DFT results

We ran HSE06 on cubic CsRbTe [F-43m] and found that its mean electron mass is 0.32 m_e.
When ZrHfS3Se [P3m1] is calculated with rVV10, the mean electron mass is 0.69 m_e.
When rhombohedral K3ScCl6 [R-3] is calculated with LDA (remark: doubtful), the mean electron mass is 4.01 m_e.
When AlPS4 [I-4] is calculated with r²SCAN+D4, the mean electron mass is 0.79 m_e.